Calculated properties

Calculations on the (0 1 0) facet of Gd2Si2O7 (P21/c, #14) (film 5.5 angstroms in thickness) with HSE06 hybrid DFT yield an ionisation energy of 6.91 eV.

Calculations on the (100) surface of In3Ga2Sb5 (I-4m2) (6.7 Å film) with optPBE-vdW yield an ionisation energy of 4.67 eV.

With DFT-LDA, we obtain for the (100) surface of KCaAs (P4/nmm) (12.7 Å film) an ionisation energy of 3.68 eV.

With r2SCAN meta-GGA, we obtain for the (1 1 0) facet of post-perovskite MgGeO3 (film 5.4 angstroms in thickness) an ionisation energy of 6.20 eV.

With HSE12s, we obtain for the (10-11) surface of hexagonal diamond Si (P63/mmc) (4.4 Å film, hydrogen-capped) an ionisation energy of 5.57 eV.

Calculations on the (001) surface of BaMoO4 (P21/m) (22.4 Å film) with HLE16 yield an ionisation energy of 7.03 eV.

With DFT (PBEsol), we obtain for the (0 0 1) facet of MgBaO2 (Pnma, #62) (film 18.0 angstroms in thickness) an ionisation energy of 4.90 eV.

Calculations on the (1 0 0) facet of MoCs2OCl5 (I4mm, #107) (film 14.3 angstroms in thickness) with HSE06 hybrid DFT yield an ionisation energy of 6.75 eV.